r2SCAN gives BaGa12O19 (space group #186) a modulus of rigidity (G) of 87 GPa and a Young modulus of 226 GPa.

r2SCAN+rVV10 gives LiPbI3 (space group #148) a modulus of rigidity (G) of 7 GPa and a Young modulus of 20 GPa.

r2SCAN gives Zn3Al24O40 (space group Cm) a modulus of rigidity (G) of 102 GPa and a Young modulus of 263 GPa.

r2SCAN predicts that RbZn2Sb2 (space group I4/mmm) has a modulus of rigidity (G) of 14 GPa and a Young modulus of 37 GPa.

r2SCAN predicts that AgBi5Nb4O18 (space group Cm) has a modulus of rigidity (G) of 50 GPa and a Young modulus of 119 GPa.

r2SCAN predicts that Y3Au4Ga4 (space group Immm) has a modulus of rigidity (G) of 37 GPa and a Young modulus of 98 GPa.

r2SCAN predicts that AgCd2GaO4 (space group #121) has a modulus of rigidity (G) of 17 GPa and a Young modulus of 49 GPa.

r2SCAN+rVV10 predicts that HgCd3Te4 (space group #115) has a modulus of rigidity (G) of 14 GPa and a Young modulus of 37 GPa.

r2SCAN predicts that WMo (space group Fd-3m) has a modulus of rigidity (G) of 145 GPa and a Young modulus of 375 GPa.

r2SCAN predicts that TcGaSi (space group I4/mmm) has a modulus of rigidity (G) of 86 GPa and a Young modulus of 219 GPa.

r2SCAN predicts that Mg2InN (space group #194) has a modulus of rigidity (G) of 23 GPa and a Young modulus of 61 GPa.

r2SCAN+rVV10 gives CaAgZn (space group #12) a modulus of rigidity (G) of 18 GPa and a Young modulus of 49 GPa.

r2SCAN predicts that Zr2AlGe (space group P21/m) has a modulus of rigidity (G) of 75 GPa and a Young modulus of 188 GPa.

r2SCAN predicts that ZrMnSi (space group #62) has a modulus of rigidity (G) of 99 GPa and a Young modulus of 236 GPa.

r2SCAN predicts that Zr4Co2N (space group Fd-3m) has a modulus of rigidity (G) of 81 GPa and a Young modulus of 206 GPa.

r2SCAN predicts that Ge3SiO8 (space group #154) has a modulus of rigidity (G) of 31 GPa and a Young modulus of 75 GPa.